At the rev-vdW-DF2//r2SCAN+rVV10 level, OH on the α-cristobalite SiO2(101) facet with 4.9 Si–CH3 moieties per nm² (coverage 0.61 per nm², reacted: its O on 1 Si, CH3 came loose from the slab, and in the surface 1 Si-C bond opened) (remark: not checked against measurements; other products may be lower) shows an energy change on reactive adsorption of the gas-phase molecule (negative if exothermic) of -2.03 eV.
At the r2SCAN+rVV10 level, SiCl4(ads) on a-HfO2, OH site density 6.7 /nm² (coverage 0.84 per nm², reacted: split into SiCl3 (on O) and Cl (on Hf), 1 Si-Cl bond opened) (remark: not checked against measurements; one small patch, and a learned potential made the glass; other products may be lower) shows an energy change on reactive adsorption of the gas-phase molecule (negative if exothermic) of -2.05 eV.
According to r2SCAN+rVV10, RuO4 on clean RuAl(110) (coverage 1.00 per nm², reacted: split into RuO2 (on Al and Ru) and 2 × O (on Al and Ru), 2 Ru-O bonds opened) (remark: this method missed its lab check; other products may be lower) has an energy change on reactive adsorption of the gas-phase molecule (negative if exothermic) of -6.95 eV.
At the HSE06-D3//r2SCAN+rVV10 level, AlEt3 adsorbed on Si0.5Ge0.5(100)-(2×1), with one H on each dimer atom (coverage 0.82 per nm², reacted: split into AlC4H10 (on Ge) and C2H5 (on Si), 1 Al-C bond opened) (remark: not checked against measurements; one random arrangement of the alloy; counts from the monomer, though the vapour can be largely dimers; other products may be lower) shows an energy change on reactive adsorption of the gas-phase molecule (negative if exothermic) of -1.17 eV.
At the r2SCAN+rVV10 level, CF2 adsorbed on Si(111), with one CH3 on each top Si atom (coverage 0.87 per nm², reacted: C2H3F2 (with CH3 from the surface, on Si)) (remark: not checked against measurements; other products may be lower) shows an energy change on reactive adsorption of the gas-phase molecule (negative if exothermic) of -2.24 eV.
At the rev-vdW-DF2//r2SCAN+rVV10 level, NF3 adsorbed on a bare anatase TiO2(101) slab (coverage 0.86 per nm², reacted: split into NO (with O from the surface, unbound) and 3 × F (on Ti), 3 F-N bonds opened) (remark: not checked against measurements; other products may be lower) shows an energy change on reactive adsorption of the gas-phase molecule (negative if exothermic) of -4.37 eV.
At the HSE06-D3//r2SCAN+rVV10 level, HF adsorbed on bare β-Ga2O3(010) (coverage 0.73 per nm², reacted: split into F (on Ga) and H (on O), 1 F-H bond opened) (remark: not checked against measurements; the surface is metastable, as it has a lower form) shows an energy change on reactive adsorption of the gas-phase molecule (negative if exothermic) of -2.48 eV.
According to rev-vdW-DF2, WF6 adsorbed on bare Ta(110) (coverage 0.81 per nm², reacted: split into WF4 (on Ta) and 2 × F (on Ta), 2 W-F bonds opened) (remark: the same calculation in r2SCAN+rVV10 missed its lab check; other products may be lower) has an energy change on reactive adsorption of the gas-phase molecule (negative if exothermic) of -5.14 eV.
At the r2SCAN+rVV10 level, MeSO3H adsorbed on bare RuO2(110) (coverage 0.85 per nm², reacted: split into CH3SO3 (on Ru) and H (on O), 1 O-H bond opened) (remark: this method missed its lab check; the slab's magnetism is unchecked; the slab's magnetism is probably much exaggerated) shows an energy change on reactive adsorption of the gas-phase molecule (negative if exothermic) of -3.31 eV.
At the rev-vdW-DF2//r2SCAN+rVV10 level, hexafluoroacetylacetone (enol) adsorbed on bare amorphous InGaZnO4 (coverage 0.86 per nm², reacted: split into C5HO2F6 (on In and Zn) and H (on O), 1 O-H bond opened) (remark: not checked against measurements; one small patch, and a learned potential made the glass; other products may be lower) shows an energy change on reactive adsorption of the gas-phase molecule (negative if exothermic) of -2.02 eV.
At the rev-vdW-DF2//r2SCAN+rVV10 level, SiMeCl3 adsorbed on amorphous Al2O3 with 7.2 OH per nm² (coverage 0.90 per nm², reacted: split into SiCH3Cl2 (on O) and Cl (unbound), 1 Si-Cl bond opened) (remark: not checked against measurements; one small patch, and a learned potential made the glass; the surface is metastable, as it has a lower form; other products may be lower) shows an energy change on reactive adsorption of the gas-phase molecule (negative if exothermic) of -1.59 eV.
According to r2SCAN+rVV10, Cl2 on clean TiN(100) (coverage 0.86 per nm², reacted: split into 2 × Cl (on Ti), 1 Cl-Cl bond opened) (remark: this method missed its lab check) has an energy change on reactive adsorption of the gas-phase molecule (negative if exothermic) of -5.63 eV.